S at the Σ13 (510)[001] STGB in bcc Mo, Mo-site substitution at the site of greatest compression, GB area per solute 0.76 nm² by DFT-r2SCAN (remark: this method missed its lab check) -> segregation energy relative to a substitutional site in bulk Mo (negative = favorable segregation) -1.37 eV